HSE run on tetragonal HfSiO4 (space group No. 141), silicon antisite on the hafnium site, total magnetic moment 1 μB for q = -1 and 0 μB for q = -2 finished: ΔQ (-1/-2) = 2.45 amu^½ Å, maximum ionic displacement between the -1 and -2 charge states = 0.22 Å
r2SCAN+rVV10//rev-vdW-DF2 run on SiH3SiH2SiH2 on the Ni-terminated (100) surface of δ-Ni2Si (axes b < a < c) bearing 5.7 CO species per nm², supercell area of 1.05 nm² (remark: the same calculation in rev-vdW-DF2 missed its lab check on clean surfaces; the layer rearranges into a higher form than its reference, and a lower one may exist; an adsorbate has partly split) finished: ΔΔE_ads vs. clean surface (positive = weaker binding) = 2.48 eV
GGA-PBEsol run on supported Cu cluster of 4 atoms on α-SiO2(101) (cristobalite) with 4.9 single SiOH/nm², lowest-energy geometry found, no chemical reaction with the support (remark: the same calculation in r2SCAN+rVV10 missed its lab check; the intact adatom is only metastable; the flat form isn't level) finished: energy gain per atom on clustering of isolated adatoms (positive if clustering is favourable) = 1.47 eV
PBEsol ΔSCF on r2SCAN+rVV10 geometries run on hydroxylated m-HfO2(-111) with terminal and bridging OH coverages of 2.3 and 2.3 nm⁻², surface O atom (bonded to 3 Hf, and to V of the adsorbate; 1.3 Å below the adsorbate-free surface's top heavy atom) beside the adsorbed product of the step O-H* + VOCl3 → O-VOCl2* + HCl, θ = 0.76 nm⁻² (remark: its lab check passed, but had no case like this; the product may have lower forms) finished: EB(O 1s) (adsorbate-free surface E_vac = 0, calibrated to one experimental line) = 535.49 eV, O 1s core-level shift with respect to the substrate line = 0.14 eV
r2SCAN + harmonic transition-state theory run on an O vacancy near the interface of nitrided SiO2 on the polar faces of 4H-SiC, 2.3 Å into the amorphous SiO2 from interface 1, the Si face, (0001), of 4H-SiC against nitrided SiO2, total charge +1, reaction: Si-H-Si → Si-Si + H on a nearby anion (remark: one path at one site in one model; a higher saddle may be missing; the products have a lower arrangement; only H's modes are counted; no tunnelling; not checked against measurements) finished: KIE (kH/kD) of the reverse reaction at 125 °C = 3.2, KIE (kH/kD) of the reverse reaction at 400 °C = 2.1
rev-vdW-DF2 run on Hf in place of one Zr atom 4.6 Å below the Si-terminated ZrSi2(021) surface, axes c < a < b (remark: this method missed its lab check on pure metals) finished: reaction energy ΔE for host + Hf(s) → Hf-substituted host + Zr(s) = 0.28 eV
GGA-PBEsol run on nickel at the coincidence-lattice interface between Ru(0001) and the O-terminated (0001) face of α-quartz SiO2, Γ = 1/0.82 atoms/nm², 13:4 interface supercell, twisted by 13.9°, SiO2 lattice strained -0.9% and -0.9% (remark: the same calculation in r2SCAN missed its lab check; an idealized interface, with no sites tried inside the SiO2; the fracture surfaces are metastable; the bare oxygen-rich face may have a lower form) finished: solute-induced change in the work of separation per solute atom in the Rice-Wang model, solute on the Ru side after fracture (negative = embrittling) = -0.48 eV
ωB97X-D3(BJ) run on gas-phase silylation TS for TaI5 + Si2Cl6 → Ta(SiCl3)I4 + SiCl3I, on the S = 0 spin surface finished: Si···I separation in the nascent bond = 2.47 Å, forming-bond Si-I Mayer BO = 0.98